DFT (PBE) gives a (001)-oriented film of elemental iron (approximately 10 Å thick, with Ru on the outermost Fe sites) a work function φ of 4.61 eV.